optB86b-vdW predicts that the (11-20) surface of Pb3SSe2 (P-3m1) (8.5 Å film) has an IP of 4.74 eV.

r2SCAN+rVV10+SOC gives PtGaSi (P4/nmm) an electronic DOS in a window of about ±0.4 eV centered on the Fermi energy of 0.304 states/eV per atom.